Calculations on the initial uptake of tetrakis(dimethylamido)hafnium after the inhibitor acetylacetone (enol) (100 Pa; a layer with a one-molecule gap in each cell wherever it stays) on clean W(110) vs. β-Si3N4(0001) bearing 6.0 OH/nm² and 6.0 NH/nm² (p_precursor = 10 Pa) with transition-state theory on rev-vdW-DF2//r2SCAN+rVV10 (no better than guessing on published processes) (remark: this method missed its lab check on sticking probabilities; first steps on ideal surfaces, not a film's selectivity; the slab has a lower form; this approach missed its lab check on selectivity; uptake on W(110) is rough) yield an orders of magnitude in uptake-rate ratio, W(110) over hydroxylated Si3N4, at 150 °C of -5.6, an orders of magnitude in uptake-rate ratio, W(110) over hydroxylated Si3N4, at 250 °C of -6.6 and an orders of magnitude in uptake-rate ratio, W(110) over hydroxylated Si3N4, at 350 °C of -6.9.